Compound & Space group & System & Method & Remark & Result \\
\hline
Si-terminated PtSi(011) slab (axes b < a < c) carrying adsorbed SiFI2 & - & - & optB88-vdW//rev-vdW-DF2 & the same calculation in rev-vdW-DF2 missed its lab check & E$_f$ (vs. HF(g), SiH$_4$(g), HI(g), H$_2$(g)) -3.92 eV \\
fluorine interstitial (F_i) in a-In-Ga-Zn-O with In:Ga:Zn = 2:1:2 & - & fluoride site at q = -1, bond lengths F–Zn 2.06 and 2.09 Å, F–In 2.37 Å, E$_F$ at the CBM, relative to ½F$_2$ & DD-PBE0 & a learned potential made the glass; not checked against measurements; one site in one model & ΔE$_f$ (charge -1) -3.22 eV \\
chlorine incorporated in place of oxygen in an amorphous oxide of In, Ga and Zn in the atomic ratio 5:1:6 & - & site: O, original neighbors: Zn 1.94 Å, Zn 1.97 Å, Zn 2.03 Å, In 2.10 Å, Fermi level: CBM, reference states: ½Cl$_2$ and ½O$_2$ & r2SCAN meta-GGA & a learned potential made the glass; not checked against measurements; one site in one model & ΔE$_f$ (charge +1) 1.07 eV \\
O interstitial in amorphous In$_2$O$_3$ & - & at a site where it rests at charge 0 as a peroxide ion, with O bonded to In at 2.13 Å, In at 2.32 Å, and O bonded to In at 2.18 Å, In at 2.20 Å, In at 2.47 Å, Fermi level at the conduction band minimum, against ½O2 & HISS & a learned potential made the glass; not checked against measurements, and a related check on crystals missed; one site in one model & ΔE$_f$ (charge 0) 1.16 eV; ΔE$_f$ (charge -2) -1.88 eV \\
ScI$_2$(ads) on the mixed Sc–Si termination of ScSi(010) (unit cell edges c < a < b) & - & - & optB88-vdW//rev-vdW-DF2 & the same calculation in rev-vdW-DF2 missed its lab check & reaction energy of formation from solid scandium, gaseous HI and gaseous H$_2$ -5.29 eV \\
CHNH2 adsorbed on N-terminated ε-TaN(10-11) & - & - & rev-vdW-DF2 & this method missed its lab check & formation energy referenced to gas-phase CH$_4$, NH$_3$ and H$_2$ -0.19 eV \\
CH(O)CH$_2$CH$_2$CHCHCH$_2$CH$_2$CH ring adsorbed on Cu(111) & - & - & rev-vdW-DF2 & this method missed its lab check & formation energy referenced to gas-phase H$_2$O, CH$_4$ and H$_2$ 8.17 eV \\
Ni(CH$_3$N(CH$_2$)CH$_2$CH$_2$N(CH$_3$)CH$_3$)* on Al/Ni-terminated NiAl(110) & - & - & rev-vdW-DF2 & this method missed its lab check & formation energy relative to Ni(s), CH$_4$(g), NH$_3$(g) and H$_2$(g) 5.46 eV \\
MoCp(CO)(NO) adsorbed on Mo(110) & - & - & r²SCAN+rVV10//rev-vdW-DF2 & the same calculation in rev-vdW-DF2 missed its lab check & formation energy w.r.t. Mo(s) + CH$_4$(g) + H$_2$O(g) + NH$_3$(g) + H$_2$(g) 5.64 eV \\
V_O defect in amorphous InGaZnO$_4$ generated with a cooling rate of 270 K/ps & - & mean over 5 sites with 1 In + 1 Ga + 1 Zn around the O site, Fermi level at the conduction band minimum, against ½O2 & HSE06 hybrid DFT & a learned potential made the glass; not checked against measurements & ΔE$_f$ (charge +2) 3.50 eV \\
interstitial F in amorphous In-Ga-Zn oxide (In:Ga:Zn = 1:1:4) & - & at a site where it rests at charge -1 as a fluoride ion, with F bonded to Ga at 2.05 Å, In at 2.22 Å, Fermi level at the conduction band minimum, against ½F2 & DD-PBE0 & a learned potential made the glass; not checked against measurements; one site in one model; includes a lasting rearrangement of the glass & ΔE$_f$ (charge -1) -3.61 eV \\
N on O's site in amorphous In-Ga-Zn oxide (In:Ga:Zn = 1:2:1) & - & at an O site originally bonded to Ga at 1.86 Å, In at 2.06 Å, In at 2.16 Å, Fermi level at the conduction band minimum, against ½N2 and ½O2 & DD-PBE0 & a learned potential made the glass; not checked against measurements, and a related check on crystals missed; one site in one model; may include the glass's own relaxation & ΔE$_f$ (charge +1) 6.23 eV; ΔE$_f$ (charge -1) 3.53 eV \\
V_C near the 4H-SiC/SiO$_2$ interface, SiO$_2$ on both polar faces & - & 3.1 Å into the 4H-SiC from interface 2, the C face, (000-1), of 4H-SiC against SiO2, at a site bonded to 4 Si, Fermi level at the VBM of 4H-SiC, against graphite & r2SCAN meta-GGA & one site in one model; not checked against measurements & ΔE$_f$, charge state +2 2.37 eV; ΔE$_f$, charge state +1 3.24 eV; ΔE$_f$, charge state -1 6.35 eV; ΔE$_f$, charge state -2 8.81 eV \\
Co(CH$_2$CHCH$_2$)(CO)$_2$ on Si-terminated CoSi$_2$(111) & - & - & optB88-vdW//rev-vdW-DF2 & the same calculation in rev-vdW-DF2 missed its lab check; some starts fell apart, so it may be short-lived & formation energy relative to Co(s), CH$_4$(g), H$_2$O(g) and H$_2$(g) 5.44 eV \\
IrCp(CO) adsorbed on Si-terminated IrSi(011) (axes b < a < c) & - & - & r²SCAN+rVV10//rev-vdW-DF2 & the same calculation in rev-vdW-DF2 missed its lab check; some starts fell apart, so it may be short-lived & formation energy relative to Ir(s), CH$_4$(g), H$_2$O(g) and H$_2$(g) 7.19 eV \\
an interstitial O2 molecule in amorphous In-Ga oxide (In:Ga = 1:1) & - & mean over sites beside voids, Fermi level at the conduction band minimum, against O2 gas & DD-PBE0 & a learned potential made the glass; not checked against measurements, and a related check on crystals missed; without dispersion & ΔE$_f$ (charge 0) 1.23 eV; ΔE$_f$ (charge -1) 0.16 eV; ΔE$_f$ (charge -2) -0.73 eV \\
cyclic fragment cyclo[CH(Si)CHCHCHCH] adsorbed on Si-terminated WSi$_2$(112) in its tetragonal form & - & - & r²SCAN+rVV10//rev-vdW-DF2 & the same calculation in rev-vdW-DF2 missed its lab check; some starts fell apart, so it may be short-lived & formation energy referenced to gas-phase SiH$_4$, CH$_4$ and H$_2$ 5.55 eV \\
fluorine incorporated in place of oxygen in an amorphous oxide of In, Ga and Zn in the atomic ratio 1:4:1 & - & O site originally coordinated by two Ga (1.82, 1.83 Å) and one Zn (2.02 Å), Fermi level at the CBM, referenced to ½F$_2$ and ½O$_2$ & DD-PBE0 & a learned potential made the glass; not checked against measurements; one site in one model; the ion has left its site, so it's more like an interstitial near a neutral vacancy & ΔE$_f$ (charge -1) 0.12 eV \\
CH3C(C)O adsorbed on Co(0001) & - & - & rev-vdW-DF2 & this method missed its lab check & formation energy referenced to gas-phase CH$_4$, H$_2$O and H$_2$ 3.24 eV \\
fluorine incorporated in place of oxygen in an amorphous oxide of In, Ga and Zn in the atomic ratio 2:1:3 & - & O site originally coordinated by two Zn (1.85, 2.10 Å) and one In (2.15 Å), Fermi level at the CBM, referenced to ½F$_2$ and ½O$_2$ & HSE06 (relaxed in HSE06) & a learned potential made the glass; not checked against measurements; one site in one model; includes a lasting rearrangement of the glass & ΔE$_f$ (charge -1) 0.46 eV \\
SiCl2CH3 adsorbed on Si-terminated tetragonal MoSi2(112) & - & - & rev-vdW-DF2 & this method missed its lab check; some starts fell apart, so it may be short-lived & E$_f$ (vs. CH$_4$(g), SiH$_4$(g), HCl(g), H$_2$(g)) -2.58 eV \\
near-interfacial V_O in an amorphous Al$_2$O$_3$/SiO$_2$ bilayer, both layers amorphous & - & a-SiO$_2$ side, 3.0 Å from interface 2, site with 2 Si nearest neighbors, Fermi level at the valence band maximum of a-Al$_2$O$_3$, O$_2$ molecule reference & HSE06 hybrid DFT & one site in one model; not converged with the cell's size; not checked against measurements & ΔE$_f$, charge state +2 0.91 eV \\
WC & P-6m2 & neutral C vacancy, rich limits set by the pure elements or spontaneous vacancies, ignoring other compounds & RPBE on r²SCAN geometries & not checked against measurements & W-rich formation energy 2.00 eV; C-rich formation energy 2.40 eV \\
Ti(cyclo[CCHCHCHCH]) adsorbed on Si-terminated C54-TiSi2(111) & - & - & optB88-vdW//rev-vdW-DF2 & the same calculation in rev-vdW-DF2 missed its lab check & reaction energy of formation from solid titanium, gaseous CH$_4$ and gaseous H$_2$ 3.93 eV \\
interstitial F in amorphous In-Ga-Zn oxide (In:Ga:Zn = 1:3:6) & - & at a site where it rests at charge -1 as a fluoride ion, with F bonded to Ga at 1.99 Å, Zn at 2.00 Å, Fermi level at the conduction band minimum, against ½F2 & HSE06 hybrid DFT & a learned potential made the glass; not checked against measurements; one site in one model & ΔE$_f$ (charge -1) -3.31 eV \\
Al(N(CH3)2)(acac) adsorbed on Al/Sc-terminated Al3Sc(111) & - & acac: acetylacetonate & optB88-vdW//rev-vdW-DF2 & the same calculation in rev-vdW-DF2 missed its lab check & formation energy w.r.t. Al(s) + CH$_4$(g) + H$_2$O(g) + NH$_3$(g) + H$_2$(g) 3.15 eV \\
PCH3 adsorbed on Al-terminated θ-CuAl2(001) & - & - & r²SCAN+rVV10//rev-vdW-DF2 & the same calculation in rev-vdW-DF2 missed its lab check & formation energy referenced to gas-phase CH$_4$, PH$_3$ and H$_2$ -0.90 eV \\
a-In-Ga-O (In:Ga = 1:5) containing an O_i defect & - & at a site where it rests at charge 0 as a peroxide ion, with O bonded to Ga at 1.95 Å, Ga at 1.98 Å, and O bonded to Ga at 1.92 Å, In at 2.58 Å, Fermi level at the conduction band minimum, against ½O2 & r2SCAN meta-GGA & a learned potential made the glass; not checked against measurements, and a related check on crystals missed; a single hole may be bound too weakly; one site in one model & ΔE$_f$ (charge -1) -0.29 eV \\
Co(CH3C(O)CHC(CH2)O) adsorbed on Co/Si-terminated CoSi(100) & - & - & RPBE//rev-vdW-DF2 & the same calculation in rev-vdW-DF2 missed its lab check & formation energy relative to Co(s), CH$_4$(g), H$_2$O(g) and H$_2$(g) 6.72 eV \\
a-In-Ga-O (In:Ga = 2:1) containing an Cl_i defect & - & at a site where it rests at charge -1 as a chloride ion, with Cl bonded to In at 2.47 Å, Ga at 2.70 Å, In at 2.83 Å, Fermi level at the conduction band minimum, against ½Cl2 & HSE06 (relaxed in HSE06) & a learned potential made the glass; not checked against measurements; one site in one model; includes a lasting rearrangement of the glass & ΔE$_f$ (charge -1) -0.31 eV \\
CHCHCHCHCHO on the (0001) surface of ruthenium & - & - & optB88-vdW//rev-vdW-DF2 & the same calculation in rev-vdW-DF2 missed its lab check & formation energy referenced to gas-phase CH$_4$, H$_2$O and H$_2$ 4.01 eV \\
an interstitial N2 molecule in amorphous In-Ga-Zn oxide (In:Ga:Zn = 1:3:2) & - & at a site beside a void where it rests at charge 0 as an N2 molecule, with N bonded to no metal, and N bonded to no metal, Fermi level at the conduction band minimum, against N2 gas & r2SCAN meta-GGA & a learned potential made the glass; not checked against measurements; without dispersion; one site in one model & ΔE$_f$ (charge 0) 0.66 eV \\